DFT results

Q: What does DFT-PBEsol give for B1 Ga1 P2 in No. 115 ((001) biaxial strain, ε = -1.5%)?
A: The strain along the (001) plane normal is 0.976 %.

Q: What does DFT-PBEsol give for zinc-blende ZnS ((001) biaxial strain, ε = +1.2%) (remark: doubtful)?
A: The strain along the (001) plane normal is -1.486 %.

Task: estimate the DFT-PBEsol result for Au1 Hf2 in No. 139 ((001) biaxial strain, ε = +1.6%).
Answer: strain along the (001) plane normal -2.158 %

Q: What does DFT-PBEsol give for ordered Mg0.5Hg0.5S in No. 115 ((001) biaxial strain, ε = -2%)?
A: The strain along the (001) plane normal is 3.116 %.

Task: estimate the DFT-r2SCAN result for As2 B1 Ga1 in No. 115 ((001) biaxial strain, ε = +2.4%).
Answer: strain along the (001) plane normal -1.535 %

Task: estimate the DFT-PBEsol result for YNi2B2C in I4/mmm (-2% biaxial strain in the (001) plane).
Answer: strain along the (001) plane normal 1.954 %

Task: estimate the DFT-r2SCAN result for tetragonal LaC2 ((001) biaxial strain, ε = +1.2%).
Answer: strain along the (001) plane normal -0.170 %

Q: What does DFT-PBEsol give for ordered ZnS0.5Te0.5 in No. 115 ((001) biaxial strain, ε = +2.4%)?
A: The strain along the (001) plane normal is -2.922 %.

Q: What does DFT-r2SCAN give for C1 Ge2 Si1 in No. 115 ((001) biaxial strain, ε = -3%)?
A: The strain along the (001) plane normal is 1.932 %.

Task: estimate the DFT-r2SCAN result for cooperite (PtS) ((001) biaxial strain, ε = -4.5%).
Answer: strain along the (001) plane normal 3.814 %

Task: estimate the DFT-PBEsol result for IrO2 in P42/mnm (-1.2% biaxial strain in the (001) plane).
Answer: strain along the (001) plane normal 0.767 %

Task: estimate the DFT-PBEsol result for β-cristobalite SiO2 in No. 122 ((001) biaxial strain, ε = -1%).
Answer: strain along the (001) plane normal 0.354 %